Computed values

Formula	Space group	Case	Theory	Remark	Calculated E_gap [eV]
GeSi11	P3m1, trigonal	on the lattice of SnSi11	HSE06	-	1.2
In7P5As2	R3m	+0.5% biaxial strain in the (0001) plane	PBE+D3(BJ)	doubtful: so small a gap may close between the k-points	0.0
diphosphorus triselenide (P2Se3)	P21/c, monoclinic	on the lattice of As2Se3	revPBE+D3(BJ)	-	1.3
3R-MoS2	R3m	-	r2SCAN	-	0.9